We ran DFT-r2SCAN on B_Si at the IrSi(001)/Si(111) interface (0.65×10¹⁴ cm⁻²) (remark: another sort of site lies lower; the Fermi level reaches a band edge; an idealized interface; this method failed its lab check) and found that its change in n-type Schottky barrier height (doped − undoped) is 0.15 eV.
When Pt_Co at the CoSi2(001)/Si0.5Ge0.5(001) interface (0.81×10¹⁴ cm⁻²) is calculated with DFT-r2SCAN (remark: an idealized interface; this method failed its lab check), the change in n-type Schottky barrier height (doped − undoped) is -0.06 eV.
We ran DFT-r2SCAN on B_Ge or B_Si substitutional defect at the C49-TiSi2(010)/Si0.5Ge0.5(001) interface (1.62×10¹⁴ cm⁻²) (remark: another sort of site lies lower; the Fermi level reaches a band edge; an idealized interface; this method failed its lab check) and found that its change in n-type Schottky barrier height (doped − undoped) is 0.32 eV.
We ran DFT-r2SCAN on Bi_Si at the WSi2(110)/Si(001) interface (0.56×10¹⁴ cm⁻²) (remark: an idealized interface; this method failed its lab check) and found that its change in n-type Schottky barrier height (doped − undoped) is -0.07 eV.
When S in place of As at the interface of Pd(001) on GaAs(001) (0.78×10¹⁴ per cm²) is calculated with DFT-r2SCAN (remark: an idealized interface; this method failed its lab check on Si and Ge), the change in n-type Schottky barrier height (doped − undoped) is -0.09 eV.
We ran DFT-r2SCAN on La_Ti at the C54-TiSi2(010)/Si(001) interface (0.67×10¹⁴ cm⁻²) (remark: an idealized interface; this method failed its lab check) and found that its change in n-type Schottky barrier height (doped − undoped) is -0.04 eV.
When Ge_Si at the NiSi(100)/Si(111) interface (0.65×10¹⁴ cm⁻²) is calculated with DFT-r2SCAN (remark: an idealized interface; this method failed its lab check), the change in n-type Schottky barrier height (doped − undoped) is 0.00 eV.
We ran DFT-r2SCAN on Sn_Ge at the NiGe(010)/Ge(001) interface (1.55×10¹⁴ cm⁻²) (remark: the Fermi level reaches a band edge; an idealized interface; this method failed its lab check) and found that its change in n-type Schottky barrier height (doped − undoped) is -0.02 eV.